Computed values

| Crystal | Symmetry | Case | Functional | Remark | Defect formation energy [eV] |
|---|---|---|---|---|---|
| Pb2Ti4O9F2 | C2/m | neutral O vacancy (site 3 of 5), 34-atom cell, from the pure elements | HSE06 | doubtful: it includes the strain energy of another functional's geometry | 5.7 |
| Pt6AuIn | P4/mmm | neutral Pt antisite on the Au site (Pt(Au)), 32-atom supercell, referenced to the pure elements | r²SCAN | - | -0.3 |
| HfZr3Se6Te2 | P3m1 | neutral vacancy on the Se sublattice (V(Se)) (site 2 of 6), 36-atom supercell, referenced to the pure elements | r²SCAN | doubtful: it includes the strain energy of another functional's geometry | 4.0 |
| TaVPt14 | P4/mmm | neutral vacancy on the Pt sublattice (v(Pt)) (site 1 of 5), 32-atom supercell, referenced to the pure elements | r²SCAN | - | 0.9 |
| ZrFe4Al8 | I4/mmm | neutral Fe antisite on the Al site (Fe(Al)) (12-fold site), 26-atom supercell, referenced to the pure elements | PBEsol | - | 0.4 |
| VWRu6 | P-6m2 | neutral vanadium antisite on the Ru site (site 1 of 2), 24-atom supercell, referenced to the pure elements | PBEsol | - | -0.2 |
| SrRh2Ga2 | I4/mmm | neutral vacancy on the Ga sublattice (V(Ga)), 25-atom supercell, referenced to the pure elements | PBEsol | - | 2.8 |
| ZrNi4Cu | F-43m | neutral Cu antisite on the Zr site (Cu(Zr)), 24-atom supercell, referenced to the pure elements | r²SCAN | - | 4.0 |
| Ge4SSe3 | P2_1/m | neutral S antisite on the Se site (S(Se)) (site 2 of 3), 32-atom supercell, referenced to the pure elements | LDA | doubtful: it relaxed to a cell whose proportions differ from the given one's by over 8% | -0.3 |
| Mn3Fe3Ga2 | Pmmm | neutral vacancy on the Fe sublattice (V(Fe)) (site 2 of 3), 32-atom supercell, referenced to the pure elements | PBEsol | - | 1.9 |
| TaWMo2N4 | C2 | neutral vacancy on the Mo sublattice (V(Mo)) (site 1 of 2), 24-atom supercell, referenced to the pure elements | r²SCAN | - | -1.6 |
| SrPt3 | R-3m | neutral vacancy on the Sr sublattice (V(Sr)) (20-fold site), supercell size: 36 atoms, chemical potential limit: Pt-rich | r²SCAN | - | 1.3 |